DFT results

A film, in (0001) orientation, of aluminum(III) oxide (~13 Å thick) was studied in PBEsol, where its ionization potential equals 6.6 eV.
pyrite copper disulphide was studied in PET-OMat-S (machine-learned potential), where its energy of formation equals -0.1 eV per atom.
The (010) surface of Pt2GeSi in P21/m (3.7 Å film) was studied in PET-OMat-S (machine-learned potential), where its surface energy equals 0.8 J/m².
Within r2SCAN, HfZrCl8 in P2, monoclinic (remark: doubtful) is found to have a hole mass (harmonic mean over directions) of 1.935 m_e.
Within LDA, the (10-10) TiNi2Al3 surface in P-3m1, trigonal (7.2-Å-thick slab) is found to have a computed band gap of 0.0 eV.
The (001) surface of scheelite-type YVO4 in I41/a (11.1 Å film) was studied in PBEsol, where its surface energy equals 0.8 J/m².
the (001) CoNi2Si6 surface in Immm, orthorhombic (22.7-Å-thick slab) was studied in PBEsol, where its work function equals 4.9 eV.
Within r2SCAN, the (100) surface of HfTiO4 in Pmma (7.8 Å film) is found to have an ionization potential of 7.1 eV.